ScLuO3 (space group P3m1) by WC → average electron effective mass 0.98 mₑ
Zn<sub>2</sub>Cd<sub>4</sub>SeS<sub>5</sub> (space group P3m1, #156) by DFT (PBEsol) → average electron effective mass 0.11 mₑ
TiZrSi<sub>2</sub>O<sub>8</sub> (space group Pm, #6) by DFT (PBEsol) (remark: doubtful) → average electron effective mass 2.47 mₑ
Ti<sub>2</sub>CaSr<sub>2</sub>O<sub>7</sub> (space group I4mm, #107), +0.75% shear strain between [001] and [110] by DFT (PBE) (remark: doubtful: the cells may differ in a second way, such as a distortion that only some of them made, so their differences needn't come from the stated change) → average electron effective mass 0.65 mₑ
TiZrHf<sub>2</sub>S<sub>8</sub> (space group P-42m, #111) by DFT (PBE) (remark: doubtful) → average electron effective mass 0.67 mₑ
RbCsGeBr<sub>3</sub>I<sub>3</sub> (space group C2, #5), on the lattice of CsRbSnBr3I3 by DFT (PBEsol) (remark: doubtful: the gap is so narrow that the bands may be inverted) → average electron effective mass 0.44 mₑ
Zr<sub>2</sub>ScKO<sub>6</sub> (space group Pmm2, #25) by r2SCAN meta-GGA → average electron effective mass 0.89 mₑ
Ga<sub>3</sub>AlMg<sub>2</sub>O<sub>8</sub> (space group R-3m, #166) by DFT (PBEsol) → average electron effective mass 0.30 mₑ
Mo<sub>3</sub>WS<sub>8</sub> (space group Pmm2, #25), -0.75% biaxial strain in the (010) plane by rev-vdW-DF2 (remark: doubtful) → average electron effective mass 0.68 mₑ
HgCdMgSe<sub>3</sub> (space group P3m1, #156), +1.6% biaxial strain in the (11-20) plane, other dimensions held by r2SCAN meta-GGA → average electron effective mass 0.07 mₑ
CdI<sub>2</sub>, isolated sheet, -1% biaxial strain in its plane by PW91 → average electron effective mass 0.49 mₑ
InBN<sub>2</sub> (space group Pmn2<sub>1</sub>, #31) by r2SCAN+rVV10 → average electron effective mass 0.33 mₑ
PtMgSr<sub>3</sub>O<sub>6</sub> (space group R-3c, #167), -2.4% uniaxial strain along [1-100] by DFT (PBE) (remark: doubtful) → average electron effective mass 4.83 mₑ
Ag3SI (space group R3) by PBE+D3(BJ) → average electron effective mass 0.19 mₑ
Al<sub>3</sub>B<sub>3</sub>N<sub>5</sub>P (space group Cm, #8) by DFT (PBEsol) → average electron effective mass 0.48 mₑ
Ca<sub>5</sub>As<sub>3</sub>H (space group P6<sub>3</sub>/mcm, #193), +2% biaxial strain in the (0001) plane by DFT (PBE) (remark: doubtful) → average electron effective mass 0.41 mₑ
vacancy-ordered double perovskite PbCs<sub>2</sub>Cl<sub>6</sub>, +1.5% uniaxial strain along [111] by DFT (PBE) → average electron effective mass 0.64 mₑ
18R-ZnS by DFT (PBEsol) → average electron effective mass 0.17 mₑ; vs observed: ZnS (phase not stated): electron mass 0.28 m_e (300 K)
tetragonal ZrSrO<sub>3</sub>, +1.6% uniaxial strain along [001] by DFT (PBE) → average electron effective mass 0.71 mₑ
Ba<sub>3</sub>Ga<sub>3</sub>Si<sub>2</sub>VO<sub>14</sub> (space group P321, #150) by LAK (remark: doubtful) → average electron effective mass 1.97 mₑ
NbTaLi<sub>2</sub>O<sub>6</sub> (space group Fm-3m, #225) by mBJ (remark: doubtful) → average electron effective mass 0.54 mₑ
Zn<sub>7</sub>MgO<sub>8</sub> (space group Pm, #6), +0.8% uniaxial strain along [010] by DFT-LDA → average electron effective mass 0.17 mₑ
SnPbO<sub>3</sub> (space group P4mm, #99) by DFT-LDA → average electron effective mass 0.25 mₑ
Cd<sub>4</sub>S<sub>3</sub>Se (space group R3m, #160), -1% biaxial strain in the (0001) plane by DFT (PBE) → average electron effective mass 0.10 mₑ
HfZnSi<sub>2</sub>O<sub>7</sub> (space group C2, #5) by DFT (PBEsol) → average electron effective mass 0.49 mₑ
CuLiIBr (space group R3m, #160) by DFT (PBE) → average electron effective mass 0.24 mₑ
Zn<sub>4</sub>Pb<sub>7</sub>BaS<sub>12</sub> (space group Pm, #6) by DFT (PBE) → average electron effective mass 0.30 mₑ
AuLa<sub>4</sub>LiO<sub>8</sub> (space group Cmmm, #65) by r2SCAN+D3(BJ) → average electron effective mass 1.32 mₑ
ZrPtSe2Te2, sheet, +3% biaxial strain in its plane by DFT (PBEsol) → average electron effective mass 0.46 mₑ
Zr3Se2S4 (space group P-1), +1% biaxial strain in the (001) plane, other dimensions held by PBE+D3(BJ) (remark: doubtful) → average electron effective mass 0.55 mₑ
ZnMgO<sub>2</sub> (space group P3m1, #156) by WC → average electron effective mass 0.24 mₑ
Sn<sub>2</sub>CaSrO<sub>6</sub> (space group P4/mmm, #123) by r2SCAN meta-GGA → average electron effective mass 0.24 mₑ